{"compound": "orthorhombic BaCu₂O₄", "space_group": "Cmmm, orthorhombic", "system": "temperature: 300", "method": "Boltzmann equation in r²SCAN+U", "orientation-averaged phonon thermal conductivity at room temperature from r²SCAN+U Boltzmann transport calculations [W/(m K)]": 11.77, "lattice thermal conductivity along the least conductive direction at room temperature (r2SCAN+U) [W/(m K)]": 4.29, "κ_lat anisotropy (most conductive over least conductive direction) at room temperature calculated with r2SCAN+U": 5.9, "mean phonon Γ/ω (r2SCAN+U, 300 K) [%]": 1.6, "wave-like tunneling fraction of the lattice thermal conductivity at room temperature from the Boltzmann transport equation with r2SCAN+U [%]": 2.35}